Calculated properties

| Crystal | System | Theory | Remark | ΔV (electrostatic potential averaged over atomic sites, layer 2 − layer 1, counted from the bottom) [mV] | ΔV (electrostatic potential averaged over atomic sites, layer 3 − layer 2, counted from the bottom) [mV] | ΔV (electrostatic potential averaged over atomic sites, layer 4 − layer 3, counted from the bottom) [mV] | ΔV (electrostatic potential averaged over atomic sites, layer 5 − layer 4, counted from the bottom) [mV] |
|---|---|---|---|---|---|---|---|
| 5-layer stack of BN in Ab Bc Ca Bc Cb stacking | sites lettered from the bottom, anions in capitals | rev-vdW-DF2 with spin-orbit coupling | not checked against measurements | 163.1 | 137.1 | -133.9 | -30.8 |